Computed values

## hydroxylated (001) face of monoclinic-phase HfO₂ bearing 7.6 bridging OH groups per square nanometer, surface Hf atom (bonded to 6 O, and to O of the adsorbate; 1.1 Å below the adsorbate-free surface's top heavy atom) beside intact adsorbed EtOH, coverage 0.95 per nm²
PBEsol ΔSCF on r2SCAN+rVV10 geometries results
remark: its lab check passed, but had no case like this; less sure for a transition metal in a compound
Hf 4f7/2 chemical shift referenced to the substrate's own Hf 4f7/2 line: 0.06 eV